Calculated properties

Within r2SCAN, Sc2MgPd2Zn2 (space group C2/m) is found to have a colour CIELAB (L*) of 79, a colour CIELAB (a*) of 0.00, a colour CIELAB (b*) of 9 and a colour CIELAB (C*) of 9.
Within r2SCAN, Pt5Au3 (space group Cmmm) is found to have a colour CIELAB (L*) of 87, a colour CIELAB (a*) of -1, a colour CIELAB (b*) of 7 and a colour CIELAB (C*) of 7.
Within r2SCAN, BaCu2In3 (space group P6/mmm) is found to have a colour CIELAB (L*) of 84, a colour CIELAB (a*) of 2, a colour CIELAB (b*) of 8 and a colour CIELAB (C*) of 8.
SrYAu2Ga4 (space group Amm2) was studied in r2SCAN, where its colour CIELAB (L*) equals 80, its colour CIELAB (a*) equals 0.00, its colour CIELAB (b*) equals -1 and its colour CIELAB (C*) equals 1.
Within r2SCAN+rVV10, Y2PdTe (space group R3m) is found to have a colour CIELAB (L*) of 59, a colour CIELAB (a*) of 21, a colour CIELAB (b*) of -6 and a colour CIELAB (C*) of 22.
PdIn2Ga3 (space group P6_3/mmc) was studied in r2SCAN, where its colour CIELAB (L*) equals 93, its colour CIELAB (a*) equals -1, its colour CIELAB (b*) equals 2 and its colour CIELAB (C*) equals 2.
Within r2SCAN, LiY4ZnAl2 (space group R-3m) is found to have a colour CIELAB (L*) of 77, a colour CIELAB (a*) of 2, a colour CIELAB (b*) of 0.00 and a colour CIELAB (C*) of 2.
Ba3Cu4Zn2 (space group C2/m) was studied in r2SCAN, where its colour CIELAB (L*) equals 81, its colour CIELAB (a*) equals -1, its colour CIELAB (b*) equals 5 and its colour CIELAB (C*) equals 5.
Within r2SCAN, Ca2In8Al (space group P4/mmm) is found to have a colour CIELAB (L*) of 91, a colour CIELAB (a*) of 1, a colour CIELAB (b*) of 1 and a colour CIELAB (C*) of 1.
Within r2SCAN, ScHfGa4 (space group Immm) is found to have a colour CIELAB (L*) of 77, a colour CIELAB (a*) of 1, a colour CIELAB (b*) of -3 and a colour CIELAB (C*) of 3.
Within r2SCAN, CaMg2Zn2Ga2 (space group R-3m) is found to have a colour CIELAB (L*) of 81, a colour CIELAB (a*) of 0.00, a colour CIELAB (b*) of -2 and a colour CIELAB (C*) of 2.
Within r2SCAN, Hf2PdSi2 (space group Immm) is found to have a colour CIELAB (L*) of 73, a colour CIELAB (a*) of 3, a colour CIELAB (b*) of 3 and a colour CIELAB (C*) of 4.